First-principles data

compound, method, remark, "Ed (hopping, easiest direction) [eV]", exchange-mechanism migration barrier of the adatom at the surface [eV]
a single W adatom on Cu(100) under 3% of biaxial tension, RPBE, "not checked against measurements; the adatom is metastable, as it's lower once it enters or rearranges the surface; functionals disagree on its spin", 0.702, 0.195